Simulation summary

Sc2Ag2Ti2Se7S (Cm) by DFT-r2SCAN → ΔE_mix vs. Imma ScAgTiS4 and Imma ScAgTiSe4 4.028 meV per atom